| Crystal | Space group | System | Functional | Remark | Result |
|---|---|---|---|---|---|
| hafnon (HfSiO$_4$) | - | Fe-on-Hf substitution (FeHf), charge -1, spin 5/2, about D2d symmetry, nucleus: O with 1 Si at 1.61 Å, 1 Hf at 2.06 Å and 1 Fe at 2.32 Å, 2.32 Å from the atom with the most spin, mean of 4 alike | HSE06 | - | isotropic hyperfine interaction with the oxygen-17 nucleus -6.29 MHz; A$_{dip}$(¹⁷O) (A∥ = A$_{iso}$ + 2A_dip) -2.65 MHz; ¹⁷O C$_Q$ -2.91 MHz; η 0.78; site spin magnetisation (Voronoi-cell integration) 0.061 electrons; integrated s spin density inside the atomic PAW sphere 0.004 electrons |
| ZnO | - | vanadium-on-Zn substitution, charge +1, spin 1, about C3v symmetry, nucleus: O with 1 V at 1.91 Å and 3 Zn at 2.02 to 2.04 Å, 1.91 Å from the atom with the most spin, mean of 3 alike | r2SCAN on HSE06 geometries | in a test radical the isotropic part was over 25% off the all-electron value | isotropic hyperfine interaction with the oxygen-17 nucleus 0.16 MHz; A$_{dip}$(¹⁷O) (A∥ = A$_{iso}$ + 2A_dip) 1.96 MHz |
| monoclinic ZrO$_2$ | - | Ca–Cl complex (CaZr–ClO), charge 0, spin 1/2, on the O site with 3 Zr at a mean 2.09 Å, about C1 symmetry, nucleus: O with 3 Zr at 2.06 to 2.18 Å, 2.44 Å from the atom with the most spin | DD-PBE0 on HSE06 geometries | this charge is never the stable one | isotropic hyperfine interaction with the oxygen-17 nucleus -22.2 MHz; A$_{dip}$(¹⁷O) (A∥ = A$_{iso}$ + 2A_dip) -15.9 MHz; site spin magnetisation (Voronoi-cell integration) 0.092 electrons |
| beta-Ga$_2$O$_3$ | - | Pd-on-Ga substitution (PdGa), charge 0, spin 1/2, on the Ga site with 6 O at a mean 2.00 Å, about C1 symmetry, nucleus: O with 2 Ga at 1.84 to 1.95 Å and 1 Pd at 2.02 Å, 2.02 Å from the atom with the most spin | HSE06 | - | isotropic hyperfine interaction with the oxygen-17 nucleus -22.4 MHz; A$_{dip}$(¹⁷O) (A∥ = A$_{iso}$ + 2A_dip) -5.42 MHz; ¹⁷O C$_Q$ 6.76 MHz; η 0.50; site spin magnetisation (Voronoi-cell integration) 0.028 electrons; integrated s spin density inside the atomic PAW sphere 0.003 electrons |
| alpha-Al$_2$O$_3$ | - | Zn–vacancy complex (ZnAl–VO), charge 0, spin 1/2, about C1 symmetry, nucleus: O with 4 Al at 1.85 to 2.01 Å, 4.01 Å from the atom with the most spin | r2SCAN on HSE06 geometries | in a test radical the isotropic part was over 25% off the all-electron value | isotropic hyperfine interaction with the oxygen-17 nucleus -28.6 MHz; A$_{dip}$(¹⁷O) (A∥ = A$_{iso}$ + 2A_dip) -4.88 MHz |
| HfZrO4 | Pc | C on O's site next to Ti on Hf's site, polar orthorhombic phase, Hf and Zr in alternate (001) planes, charge -1, spin 1/2, on the O site with 2 Hf and 1 Zr at a mean 2.11 Å, about C1 symmetry, nucleus: O with 1 Hf at 2.07 Å, 2 Zr at 2.08 to 2.19 Å and 1 Ti at 2.42 Å, 2.79 Å from the atom with the most spin | PBEsol on HSE06 geometries | this charge is never the stable one | isotropic hyperfine interaction with the oxygen-17 nucleus -16.7 MHz; A$_{dip}$(¹⁷O) (A∥ = A$_{iso}$ + 2A_dip) -4.77 MHz; ¹⁷O C$_Q$ -1.51 MHz; site spin magnetisation (Voronoi-cell integration) 0.036 electrons |
| baddeleyite-type HfO$_2$ | - | La–Ta complex (LaHf–TaHf), charge +1, spin 1/2, about C1 symmetry, nucleus: O with 2 Hf at 2.04 to 2.09 Å, 1 O at 2.09 Å and 1 La at 2.35 Å, with the most spin | r2SCAN on HSE06 geometries | in a test radical the isotropic part was over 25% off the all-electron value | isotropic hyperfine interaction with the oxygen-17 nucleus -77.7 MHz; A$_{dip}$(¹⁷O) (A∥ = A$_{iso}$ + 2A_dip) -75.0 MHz |
| rutile SnO$_2$ | #136 | Hg-on-Sn substitution (HgSn), charge +1, spin 1/2, about C2h symmetry, nucleus: O with 2 Sn at 2.03 to 2.04 Å and 1 Hg at 2.21 Å, with the most spin, mean of 2 alike | r2SCAN on HSE06 geometries | in a test radical the isotropic part was over 25% off the all-electron value | isotropic hyperfine interaction with the oxygen-17 nucleus -69.0 MHz; A$_{dip}$(¹⁷O) (A∥ = A$_{iso}$ + 2A_dip) -46.1 MHz |
| quartz (SiO$_2$) | #154 | S–Sn complex (SO–SnSi), charge +1, spin 1/2, about C1 symmetry, nucleus: O with 2 Si at 1.62 to 1.63 Å, 3.02 Å from the atom with the most spin | HSE06 | - | isotropic hyperfine interaction with the oxygen-17 nucleus -15.6 MHz; A$_{dip}$(¹⁷O) (A∥ = A$_{iso}$ + 2A_dip) -5.22 MHz; ¹⁷O C$_Q$ -5.27 MHz; η 0.37; site spin magnetisation (Voronoi-cell integration) 0.034 electrons; integrated s spin density inside the atomic PAW sphere 0.002 electrons |
| cubic Y$_2$O$_3$ | #206 | Si–vacancy complex (SiY–VY), charge -1, spin 1/2, on the Y site with 6 O at a mean 2.28 Å and the Y site with 6 O at a mean 2.28 Å, about C1 symmetry, nucleus: O with 1 Si at 1.68 Å and 3 Y at 2.53 to 2.87 Å, 2.72 Å from the atom with the most spin | HSE06 | this charge is never the stable one | isotropic hyperfine interaction with the oxygen-17 nucleus -11.4 MHz; A$_{dip}$(¹⁷O) (A∥ = A$_{iso}$ + 2A_dip) -9.53 MHz; ¹⁷O C$_Q$ -4.05 MHz; η 0.22; site spin magnetisation (Voronoi-cell integration) 0.052 electrons; integrated s spin density inside the atomic PAW sphere 0.002 electrons |
| hexagonal La$_2$O$_3$ | - | Hf–Sr complex (HfLa–SrLa), charge +1, spin 1/2, about C1 symmetry, nucleus: O with 1 Hf at 2.01 Å and 3 La at 2.52 to 2.81 Å, part of the defect, 2.42 Å from the atom with the most spin | PBEsol on HSE06 geometries | a lower, rearranged state exists | isotropic hyperfine interaction with the oxygen-17 nucleus -27.1 MHz; A$_{dip}$(¹⁷O) (A∥ = A$_{iso}$ + 2A_dip) -40.5 MHz; ¹⁷O C$_Q$ -4.17 MHz; site spin magnetisation (Voronoi-cell integration) 0.269 electrons |
| MgO | - | B–Sc complex (BMg–ScMg), charge -1, spin 1/2, about Cs symmetry, nucleus: O with 5 Mg at 1.98 to 2.06 Å, 3.23 Å from the atom with the most spin | HSE06 | - | isotropic hyperfine interaction with the oxygen-17 nucleus -13.1 MHz; A$_{dip}$(¹⁷O) (A∥ = A$_{iso}$ + 2A_dip) -2.06 MHz; ¹⁷O C$_Q$ 1.57 MHz; η 0.19; site spin magnetisation (Voronoi-cell integration) 0.020 electrons; integrated s spin density inside the atomic PAW sphere 0.002 electrons |
| rutile TiO2 | P42/mnm | Tc on Ti's site, charge -2, spin 3/2, about Cs symmetry, nucleus: O with 2 Ti at 1.87 to 2.01 Å and 1 Tc at 1.97 Å, 1.97 Å from the atom with the most spin | r2SCAN on HSE06 geometries | this charge is never the stable one; in a test radical the isotropic part was over 25% off the all-electron value | isotropic hyperfine interaction with the oxygen-17 nucleus 1.02 MHz; A$_{dip}$(¹⁷O) (A∥ = A$_{iso}$ + 2A_dip) 0.55 MHz |
| α-quartz GeO$_2$ | #152 | F–vacancy complex (FO–VGe), charge 0, spin 1/2, about C1 symmetry, nucleus: O with 1 O at 1.45 Å and 1 Ge at 1.81 Å, part of the defect, 2.86 Å from the atom with the most spin | r2SCAN on HSE06 geometries | in a test radical the isotropic part was over 25% off the all-electron value | isotropic hyperfine interaction with the oxygen-17 nucleus -10.7 MHz; A$_{dip}$(¹⁷O) (A∥ = A$_{iso}$ + 2A_dip) -5.46 MHz |
| bixbyite In$_2$O$_3$ | - | Ir-on-In substitution (IrIn), charge +1, spin 1/2, on the In site with 6 O at a mean 2.18 Å, about Ci symmetry, nucleus: O with 1 Ir at 2.00 Å and 3 In at 2.22 to 2.29 Å, 2.0 Å from the atom with the most spin, mean of 2 alike | PBEsol on HSE06 geometries | - | isotropic hyperfine interaction with the oxygen-17 nucleus -3.12 MHz; A$_{dip}$(¹⁷O) (A∥ = A$_{iso}$ + 2A_dip) -11.2 MHz; ¹⁷O C$_Q$ -3.65 MHz; site spin magnetisation (Voronoi-cell integration) 0.074 electrons |